Calculated properties

Compound  Case  Functional  Remark  Harmonic vibrational frequency of the band's lowest mode [cm-1]  max. harmonic freq. in the band [cm-1]  Vibrational wavenumber (harmonic, probing field normal to the surface) [cm-1]  Harmonic wavenumber for an electric field parallel to the surface [cm-1]
otherwise H-covered Si(001)-2×1  band of the rock of SiH3 bonded to Si (2 modes per cell) at the reacting site after the step Si2H6(g) → Si2H5* + H* (at the two atoms of one dimer (bare Si and bare Ge)), 2.4 nm² cell  r2SCAN+rVV10  the product may have lower forms  503  515  512  505